First-principles data

Within r²SCAN+rVV10, Vac_{F} (q = 0) in a sheet of Br2FY (36-atom cell, from the pure elements) (remark: doubtful: it includes the strain energy of another functional's geometry) is found to have a formation energy of 6.97 eV. Within HSE03, As_{Te} in MnPd2Te4 (I4_1/amd) (1 in 16) is found to have a density of states N(E) averaged over approximately E_F ± 0.4 eV of 0.507 states/eV per atom, a degree of spin polarisation around E_F of -13.90 %, a net spin magnetic moment per cell of 15.99 Bohr magnetons and a largest atomic spin magnetic moment of 4.492 Bohr magnetons. Within DFT-r2SCAN, a freestanding sheet of BiInTe3 (P2_1/m) (1 layer) is found to have a calculated VBM–CBM gap of 0.76 eV. Within MACE-MPA-0 (machine-learned potential), a (11-20) slab of MgPbSe2 (R3m) (12.0 Å film) is found to have a surface energy σ of 0.29 J/m^2. Ba substituting for Sr in Sr2IrPt3Ge4 (C222) (1 in 6) was studied in vdW-DF2, where its density of states N(E) averaged over approximately E_F ± 0.4 eV equals 0.485 states/eV per atom. Within DFT-PBEsol, Ag3AuTi3 (Cmcm) is found to have a density of states N(E) averaged over approximately E_F ± 0.4 eV of 0.667 states/eV per atom, a degree of spin polarisation around E_F of 8.03 %, a largest atomic spin magnetic moment of 0.310 Bohr magnetons and a Ti3Au4–Ti3Ag4 mixing energy (I4/mmm endmembers as reference) of -9.204 meV atom⁻¹. Mg2AlGa3O8 (Cm) was studied in DFT-r2SCAN, where its hole effective mass m_h* harmonically averaged over directions equals 2.199 mₑ, its maximum zone-centre phonon frequency ω_max of the modelled cell equals 735.0 cm⁻¹ and its MgAl2O4–MgGa2O4 mixing energy (R3m endmembers as reference) equals -4.203 meV atom⁻¹. Within DFT-PBEsol, a (001) slab of CrGe2 (Pnma) (16.3 Å film) is found to have a surface energy σ of 2.12 J/m^2. A (100) slab of Cu2GaY2 (Immm) (6.2 Å film) was studied in DFT-PBEsol, where its electron work function equals 3.61 eV. Within evGW0@PBEsol, BiCd2O6Sb (R3) is found to have a calculated VBM–CBM gap of 2.79 eV. Within DFT-PBEsol, a (0001) slab of Ca2RuZn6 (P-3m1) (11.6 Å film) is found to have an electron work function of 3.89 eV. Within DFT-HSE06, CsI3K2 (I4/mmm) is found to have a K_0 of 10 GPa. As_{Te} (next to 2 Hg and 2 Zn) in ordered Hg0.25Zn0.75Te (Pmm2) (1 in 16) was studied in PET-OMAD-S (machine-learned potential), where its substitution energy E_sub equals 0.78 eV. Within DFT-HSE06, Y5AgIn4 (P4/mmm) (remark: doubtful: it includes the strain energy of another functional's geometry) is found to have an enthalpy of formation of -0.56 eV atom⁻¹. The (100) surface of Al2PAs (Pmn21) (5.9 Å film) was studied in DFT (LDA) (remark: doubtful: it includes the strain energy of another functional's geometry), where its surface energy σ equals 0.95 J/m^2. Sn_{Cu} (q = 0) in CuInSn2 (P4/mmm) (32-atom cell) was studied in r²SCAN+D3(BJ), where its density of states N(E) averaged over approximately E_F ± 0.4 eV equals 0.427 states/eV per atom. Co2Pt2Ni3 (R-3m) was studied in PBEsol+DMFT, where its maximum dynamically screened moment of a d shell in the paramagnetic state equals 1.590 Bohr magnetons, its maximum short-time (τ = 0) d-shell moment equals 1.891 Bohr magnetons and its effective mass enhancement equals 4.018. A (100) slab of InScSr (P4/nmm) (4.9 Å film) was studied in PET-OMAD-S (machine-learned potential), where its surface energy σ equals 0.76 J/m^2. Cd2Hg8Se3S5Te2 (C2) was studied in DFT-PBEsol, where its volume equals 28.0 Å^3/atom. Within DFT-r2SCAN, CuO6Ru2 (P4_2/mnm) is found to have an a of 4.483 Å, a c of 9.150 Å, a mass per unit volume of 6.533 g cm⁻³, a mean NN distance of 1.897 Å and a separation of the closest pair of atoms of 1.874 Å. Within rev-vdW-DF2, Pb_{Bi} in Bi2Pd (Pa-3) (1 in 16) is found to have a density of states N(E) averaged over approximately E_F ± 0.4 eV of 0.483 states/eV per atom. Ca5MgS6 (C2/m) was studied in DFT (LDA) (remark: doubtful), where its CBM effective mass equals 0.42 mₑ. Br_{Te} in La2NTe (Cccm) (1 in 8) was studied in DFT-PBEsol, where its density of states N(E) averaged over approximately E_F ± 0.4 eV equals 0.558 states/eV per atom. A (11-20) slab of As2AuBa2Cu (P-6m2) (4.4 Å film) was studied in DFT-PBEsol, where its ionization energy equals 3.13 eV.